| compound | space group | case | method | calculated band gap [eV] |
|---|---|---|---|---|
| MoRh4Pt4 | I4/mmm, No. 139 | - | HSE06 | 0.00 |
| CaNi2Ga | P63/mmc | (10-10) surface, 3.5 Å film | HSE06 | 0.00 |
| Y3Sc2 | C2/c | (001) surface, 8.3 Å film | HSE06 | 0.00 |
| K2CaSn2S4 | C2/m | - | LDA | 1.04 |
| ordered LiGaSTe0.5Se0.5 | P1, No. 1 | - | vdW-DF3-opt2 | 2.16 |
| WMo2CrN4(11-20) surface | P-6m2, No. 187 | 5.6 Å thin film | PBEsol | 0.00 |
| W2Co3Ni3 | R32, No. 155 | - | HSE06 | 0.00 |
| Cu4InSn2Bi | Pmm2, No. 25 | - | vdW-DF-cx | 0.00 |
| SrMg3SnN4 | Cm | - | HSE06 | 2.04 |
| Mg2Rh2Al(100) surface | P4/mbm, No. 127 | 9.4 Å thin film | LDA | 0.00 |
| Mn5Rh | P-62m | - | HSE06 | 0.00 |
| TeSeO4 | C222_1, No. 20 | - | HSE06 | 4.03 |